Calculated properties

| Crystal | Space group | System | Functional | Result |
|---|---|---|---|---|
| Hf$_{2}$Ir | I4/mmm | - | PET-MAD-S 1.6 (machine-learned potential) | minimum optical phonon frequency ω$_{min}$ at the Γ point (imaginary modes negative) 113.0 cm⁻¹ |
| K$_{2}$SnH$_{6}$ | P-3m1 | - | PET-OMat-S+D3(BJ) (machine-learned potential) | minimum optical phonon frequency ω$_{min}$ at the Γ point (imaginary modes negative) 104.3 cm⁻¹ |
| TiTaCN | R-3m | - | PBEsol | minimum optical phonon frequency ω$_{min}$ at the Γ point (imaginary modes negative) 119.0 cm⁻¹; phonon resistivity ρ$_{ph}$ perpendicular to c at T = 300 K 16.36 μΩ cm; phonon resistivity ρ$_{ph}$ parallel to c at T = 300 K 35.44 μΩ cm; electron-phonon coupling constant λ 0.601; electronic MFP λ$_{e}$ (T = 300 K) 5.208 nm |
| AgMg2AlO4 | I-42m | - | PBEsol | minimum optical phonon frequency ω$_{min}$ at the Γ point (imaginary modes negative) 92.40 cm⁻¹ |
| Ti$_{4}$Pt$_{4}$PbSi$_{3}$ | I-42m | - | PET-OMAD-S (machine-learned potential) | minimum optical phonon frequency ω$_{min}$ at the Γ point (imaginary modes negative) 96.39 cm⁻¹; mean phonon thermal conductivity κ$_{ph}$ at a temperature of 300 K 14.94 W/mK; κ$_{L}$ (⊥ c, 300 K) 15.79 W/mK; c-axis phonon thermal conductivity κ$_{ph}$ at T = 300 K 13.23 W/mK; orientation-averaged phonon thermal conductivity at 300 K for isotopically pure material 15.19 W/mK |
| Y$_{3}$CoZn$_{2}$ | P4/mmm | - | PET-OMat-S (machine-learned potential) | minimum optical phonon frequency ω$_{min}$ at the Γ point (imaginary modes negative) 63.27 cm⁻¹ |
| InAl$_{3}$P$_{4}$ | P3m1 | - | PBEsol | minimum optical phonon frequency ω$_{min}$ at the Γ point (imaginary modes negative) 56.26 cm⁻¹; mean phonon thermal conductivity κ$_{ph}$ at a temperature of 300 K 31.30 W/mK; κ$_{L}$ (⊥ c, 300 K) 38.95 W/mK; c-axis phonon thermal conductivity κ$_{ph}$ at T = 300 K 15.99 W/mK; orientation-averaged phonon thermal conductivity at 300 K for isotopically pure material 31.34 W/mK |
| Mg$_{2}$Zn$_{5}$O$_{7}$ | R3m | - | r2SCAN | minimum optical phonon frequency ω$_{min}$ at the Γ point (imaginary modes negative) 46.70 cm⁻¹; mean phonon thermal conductivity κ$_{ph}$ at a temperature of 300 K 31.11 W/mK; κ$_{L}$ (⊥ c, 300 K) 35.19 W/mK; c-axis phonon thermal conductivity κ$_{ph}$ at T = 300 K 22.96 W/mK; orientation-averaged phonon thermal conductivity at 300 K for isotopically pure material 33.77 W/mK |
| K$_{2}$ThSb$_{2}$ | P-3m1 | - | r2SCAN | minimum optical phonon frequency ω$_{min}$ at the Γ point (imaginary modes negative) 81.44 cm⁻¹ |
| BaAuIn3 | I4mm | - | PBEsol | minimum optical phonon frequency ω$_{min}$ at the Γ point (imaginary modes negative) 44.09 cm⁻¹; phonon resistivity ρ$_{ph}$ perpendicular to c at T = 300 K 16.03 μΩ cm; phonon resistivity ρ$_{ph}$ parallel to c at T = 300 K 22.45 μΩ cm; electron-phonon coupling constant λ 0.413; electronic MFP λ$_{e}$ (T = 300 K) 9.249 nm |
| ZrNb3C3 | R3m | at 4.5 GPa | PET-OMat-S (machine-learned potential) | minimum optical phonon frequency ω$_{min}$ at the Γ point (imaginary modes negative) 87.85 cm⁻¹ |
| Cu$_{2}$Ga$_{2}$STe$_{3}$ | C2 | +5.4% shear, axes [100] and [010] | r2SCAN | minimum optical phonon frequency ω$_{min}$ at the Γ point (imaginary modes negative) 63.17 cm⁻¹ |
| TiPd$_{3}$Si$_{8}$ | Pm-3m | in the NiPd$_{3}$Si$_{8}$ lattice | HSE06 | minimum optical phonon frequency ω$_{min}$ at the Γ point (imaginary modes negative) -139.4 cm⁻¹ |
| In3Al2P4Sb | R3m | +1.5% biaxial strain in the (0001) plane | PET-OMAD-S (machine-learned potential) | minimum optical phonon frequency ω$_{min}$ at the Γ point (imaginary modes negative) 31.73 cm⁻¹ |
| Fe$_{2}$Co$_{3}$Sn | P-3m1 | - | PBEsol | minimum optical phonon frequency ω$_{min}$ at the Γ point (imaginary modes negative) 131.2 cm⁻¹ |
| AgInAt4 | I-4 | - | r2SCAN | minimum optical phonon frequency ω$_{min}$ at the Γ point (imaginary modes negative) 20.95 cm⁻¹; one-third of the trace of the high-frequency dielectric tensor 4.970; static refractive index n(0) averaged over directions 2.229 |
| Cd$_{4}$SeTe$_{3}$ | I-42m | - | PBEsol | minimum optical phonon frequency ω$_{min}$ at the Γ point (imaginary modes negative) 35.44 cm⁻¹ |
| ZnLu$_{2}$O$_{4}$ | Fd-3m | - | PBEsol | minimum optical phonon frequency ω$_{min}$ at the Γ point (imaginary modes negative) 38.88 cm⁻¹ |
| SnSe2O6 | P21/c | +1.2% biaxial strain in the (100) plane | HSE06 | minimum optical phonon frequency ω$_{min}$ at the Γ point (imaginary modes negative) 27.91 cm⁻¹ |
| MgAl$_{2}$Se$_{4}$ | R-3m | - | r2SCAN+D3(BJ) | minimum optical phonon frequency ω$_{min}$ at the Γ point (imaginary modes negative) 42.00 cm⁻¹; mean phonon thermal conductivity κ$_{ph}$ at a temperature of 300 K 11.77 W/mK; κ$_{L}$ (⊥ c, 300 K) 17.01 W/mK; c-axis phonon thermal conductivity κ$_{ph}$ at T = 300 K 1.279 W/mK; orientation-averaged phonon thermal conductivity at 300 K for isotopically pure material 12.59 W/mK |
| MgAl2TiO6 | R3 | -3.6% uniaxial strain along [0001], other dimensions held | rigid-ion Morse (force field) | minimum optical phonon frequency ω$_{min}$ at the Γ point (imaginary modes negative) 252.5 cm⁻¹ |
| Cu$_{5}$Si | P-62m | - | WC | minimum optical phonon frequency ω$_{min}$ at the Γ point (imaginary modes negative) 121.1 cm⁻¹ |
| Zr$_{4}$V$_{3}$CrGe$_{4}$ | C2/m | under an applied pressure of 5 GPa | PBEsol | minimum optical phonon frequency ω$_{min}$ at the Γ point (imaginary modes negative) -30.14 cm⁻¹ |
| CdMn$_{2}$SnO$_{6}$ | R3 | - | r2SCAN | minimum optical phonon frequency ω$_{min}$ at the Γ point (imaginary modes negative) 120.6 cm⁻¹ |
| Ru2NiAl3 | P-3m1 | +4.5% biaxial strain in the (0001) plane | SevenNet-0 (machine-learned potential) | minimum optical phonon frequency ω$_{min}$ at the Γ point (imaginary modes negative) 44.34 cm⁻¹ |
| β-WB | Cmcm | uniaxial strain ε = -0.5% along [001] | HSE06 | minimum optical phonon frequency ω$_{min}$ at the Γ point (imaginary modes negative) 156.2 cm⁻¹ |
| Ta$_{2}$ZrMoP$_{4}$ | Pmm2 | - | PBEsol | minimum optical phonon frequency ω$_{min}$ at the Γ point (imaginary modes negative) 108.9 cm⁻¹ |
| CdMg2Cu2 | I4/mmm | - | MACE-MPA-0 (machine-learned potential) | minimum optical phonon frequency ω$_{min}$ at the Γ point (imaginary modes negative) 52.57 cm⁻¹ |
| hcp Fe | - | +1.5% isotropic strain within the (11-20) plane | EAM (force field) | minimum optical phonon frequency ω$_{min}$ at the Γ point (imaginary modes negative) 90.14 cm⁻¹ |
| Rb$_{2}$MnCl$_{5}$Br | I4mm | - | r2SCAN | minimum optical phonon frequency ω$_{min}$ at the Γ point (imaginary modes negative) 43.74 cm⁻¹ |
| HfNbFe | Imma | in the TaNbFe lattice | PBEsol | minimum optical phonon frequency ω$_{min}$ at the Γ point (imaginary modes negative) 63.01 cm⁻¹ |
| Ba$_{3}$Be$_{3}$AsP$_{2}$H$_{3}$ | R3 | - | PBEsol | minimum optical phonon frequency ω$_{min}$ at the Γ point (imaginary modes negative) 85.98 cm⁻¹; one-third of the trace of the high-frequency dielectric tensor 9.537; static refractive index n(0) averaged over directions 3.088; linear birefringence (e-ray index minus o-ray index) -0.137 |